Task: estimate the SevenNet-l3i5 (machine-learned potential) result for Hf6NiBi2 (P-62m, No. 189).
Answer: formation energy from the elements -0.25 eV/atom

Task: estimate the r²SCAN result for PbMg4SSe4 (R3m).
Answer: formation energy from the elements -1.30 eV/atom

Q: What does r²SCAN give for Ta3WSi2C6 (P3m1, No. 156)?
A: The density of states N(E) averaged over approximately E_F ± 0.4 eV is 0.350 states/eV per atom.

Q: What does r²SCAN give for ZrMn2Zn3 (P4/mmm, No. 123) (ε_biax = -3% in the (001) plane)?
A: The a is 3.025 Å, the unit cell dimension c is 10.07 Å, the calculated density is 7.154 g cm⁻³, the avg. NN distance r_NN is 2.679 Å, the shortest center-to-vertex distance in the Zn coordination polyhedron is 2.629 Å and the perpendicular strain ε_⊥ along the (001) normal is 4.515 %.